Computed values

CdAs (001) surface (No. 61), 12.3 Å thick film by PBE -> electron affinity 4.10 eV
VReSi4 (C2/m), (100) surface, 15.4 Å film by PBE -> mean distance to the nearest neighbour 2.537 Å, distance between the film's outermost nuclei 14.13 Å, shortest distance between two atoms 2.515 Å
ordered In₀.₅Ga₁.₅BP₃ (No. 156), substitutional Al on the Ga site (Al_Ga) (site 2 of 3), 1 of 9 replaced by HSE06@PBE -> calculated widest gap near the Fermi level 0.917 eV, calculated gap between filled and empty levels 0.917 eV
ordered HfS₀.₅SeTe₀.₅ (No. 156), substitutional Br on the S site (Br_S), ε_biaxial = +1.2%, strain plane (0001) in the ordered-cell basis, doping level 1/4 by rSCAN (remark: doubtful: it includes the strain energy of another functional's geometry) -> substitution energy 0.59 eV
ZnPTe3 (C2/m), sheet, 1 layer by PBE+D3(BJ) -> calculated band gap 0.56 eV
SnGe2SeTe2 (P3m1), (11-20) surface, 8.4 Å film by PBE -> ionization potential 4.77 eV
CrAuS₂ (112̄0) surface (No. 166), 3.6 Å thick film by PET-OMat-S (machine-learned potential) -> surface energy 0.43 J/m²
ordered Cs₀.₅Rb₀.₅, (010) thin film, thickness ≈ 13 Å, indices referred to the ordered cell, Ba substituted for the outermost Cs by PBEsol -> work function 2.38 eV
Si₄Ge₃C (No. 215) by PBE (remark: doubtful: it includes the strain energy of another functional's geometry) -> formation energy 0.22 eV per atom
AlTlBr₄ (No. 12), two-dimensional crystal, 2L by rev-vdW-DF2 -> calculated band gap 2.59 eV
ordered Sn₀.₂Si₀.₈C (No. 156), substitutional Bi on the Sn site (Bi_Sn), 1 of 4 replaced by SevenNet-l3i5 (machine-learned potential) -> substitution energy 2.04 eV
SnPbS₃ (No. 160), at a (0001) biaxial strain of +0.8%, indices referred to the ordered structure's axes by LDA -> density of states within about 0.4 eV of the Fermi level 0.235 states/eV per atom